When the recoil ejection of H from the surface of Si(100)-(2×1) where each dimer bears one OH on one atom and one H on the other, the OH all on the same side of the row (H atom 0.64 Å below the topmost atom, with 1 H-Si bond to the surface, 3.692 eV recoil along the outward surface normal, 1.18 nm² cell, 0 K, single trajectory) is calculated with r2SCAN molecular dynamics, the H kinetic energy perpendicular to the surface at 2.14 fs is 2.61 eV, the H kinetic energy perpendicular to the surface at 4.92 fs is 1.23 eV, the H kinetic energy perpendicular to the surface at 9.04 fs is 0.55 eV and the H kinetic energy perpendicular to the surface at 14.85 fs is 0.28 eV.